| Formula | Symmetry | Case | Theory | Work function Φ [eV] | experiment |
|---|---|---|---|---|---|
| HfZrN₂ | P4/mmm | (210)-oriented surface | r²SCAN | 2.43 | - |
| TaRuB | Pmma | (001)-oriented surface | r²SCAN | 4.86 | - |
| Rh₂InGa | P4/mmm | (102)-oriented surface | r²SCAN | 4.80 | - |
| Co₃In₂O₈ | C2/m | (111)-oriented surface | r²SCAN | 6.13 | - |
| Ca2Pd6Sb | R-3m | (01-15) surface | r²SCAN | 3.95 | - |
| Sc₂Ge | Pnma | (013)-oriented surface | r²SCAN | 3.58 | - |
| CaRuO3 | Pnma | (100) surface | r²SCAN | 4.50 | - |
| Pu₂Al₃Si₄ | Cmce | (101)-oriented surface | r²SCAN | 3.87 | - |
| Ca₂PtN₂ | Immm | (013)-oriented surface | r²SCAN | 2.16 | - |
| Sb₂TeS₆ | C2/m | (20-1)-oriented surface | r2SCAN+D4 | 5.65 | - |
| Dy₂Ir₂Sn | C2/c | (11-3)-oriented surface | r²SCAN | 3.79 | - |
| fcc La | Fm-3m | (110) surface, another cut | r²SCAN | 2.79 | La (α, hexagonal, P63/mmc): work function = 3.5 eV |
| GdZn₂ | Imma | (011)-oriented surface | r²SCAN | 3.27 | - |
| Ru₃Rh | P6₃/mmc | (10-10)-oriented surface | r²SCAN | 4.87 | - |
| MnPt₂ | I4₁/amd | (112)-oriented surface | r²SCAN | 4.72 | - |
| LiSn2Se3 | Immm | (010) surface | r2SCAN+rVV10 | 4.44 | - |